| Formula | Space group | Method | Remark | Energy of formation [eV per atom] |
|---|---|---|---|---|
| ZnHgSeTe | P3m1 | PBE | - | -0.3 |
| YInGaN₃ | Imm2 | PBE | doubtful: it includes the strain energy of another functional's geometry | -0.6 |